MgMoN2(10-12) [P63/mmc] grown on magnesium oxide (100) [Fm-3m] was studied in r2SCAN+rVV10, where its work of separation equals 1.21 J/m², its shortest distance across equals 2.14 Å and its interface dipole equals 1.69 eV.

CoLa4Sn [C2/m] was studied in r2SCAN meta-GGA, where its energy of formation equals -0.4 eV/atom.

Al2Zn3 [R-3m] was studied in r2SCAN meta-GGA, where its work of adhesion to Cu(001) by r2SCAN equals 2.51 J/m², its energy of the interface with Cu(001) by r2SCAN equals 0.05 J/m² and its wetting ratio with Cu(001) by r2SCAN equals 0.72.

Al0.4375Ga0.5625Sb/In0.3125Al0.6875Sb on In0.3125Ga0.6875Sb(001) was studied in HSE06 + spin-orbit coupling, where its electron barrier from the first layer into the second equals 0.291 eV, its hole barrier from the first layer into the second equals 0.139 eV, its theoretical first layer's gap equals 0.914 eV and its theoretical second layer's gap equals 1.34 eV.

Within r2SCAN+rVV10, Zr3Te(110) [I-4] grown on BiGaO3(001) [Pcca] is found to have a shortest distance across of 1.95 Å and an interface dipole of -1.61 eV.

cadmium sulfide (11-20) [P63mc] covered by ruthenium dioxide (110) [P42/mnm] was studied in r2SCAN+rVV10 with HSE06 band edges (remark: this method failed a lab check: a barrier's change between two metals on one substrate), where its electron barrier equals 0.687 eV and its hole barrier equals 1.50 eV. In the lab, RuO2 on CdS shows a Schottky barrier for electrons of 0.5 eV.

Within r2SCAN+rVV10, ruthenium diphosphide (010) [Pnnm] grown on zirconia(110) [Fm-3m] is found to have a work of separation of 1.15 J/m², a shortest distance across of 1.59 Å and an interface dipole of 2.40 eV.

Within r2SCAN+rVV10 with HSE06 band edges, a film of Ba3In2O6(001) [I4/mmm] on aluminum antimonide (110) [F-43m] is found to have a valence offset (film less substrate) of -1.94 eV and a conduction offset (film less substrate) of -1.38 eV.

Within r2SCAN+rVV10, silver subfluoride (01-11) [P-3m1] grown on SrN2O6(110) [Pa-3] is found to have a shortest distance across of 2.34 Å and an interface dipole of -0.252 eV.

Within r2SCAN meta-GGA, niobium digermanide [I4/mmm] is found to have a net moment of 0.0 μB/atom.

Within r2SCAN+rVV10, BaCu2S2(100) [Pnma] grown on lead titanate (100) [P4mm] is found to have a work of separation of 1.27 J/m², a shortest distance across of 2.25 Å and an interface dipole of -0.150 eV.

the interface between trimolybdenum silicide and germanium(100) was studied in r2SCAN meta-GGA, where its interface energy equals 1.31 J/m².

Within r2SCAN+rVV10, indium nitride (0001)A [P63mc] grown on RbNdO2(0001) [R-3m] is found to have a work of separation of 0.460 J/m², a shortest distance across of 3.04 Å and an interface dipole of 2.80 eV.

a MgPt/a-HfO2 stack was studied in r2SCAN meta-GGA (remark: a learned potential made the glass; this method failed a lab check: effective work function on HfO₂), where its effective work function equals 3.79 eV.

Within r2SCAN with hybrid band edges, amorphous GeSiO4 on GaN (remark: a learned potential made the glass; this method failed a lab check: barrier for electrons) is found to have an electron barrier of 2.08 eV.

a WTeSe/PtTeSe heterobilayer was studied in HSE06 with r2SCAN's spin-orbit shift, where its theoretical lower sheet's gap equals 1.13 eV and its theoretical upper sheet's gap equals 1.49 eV.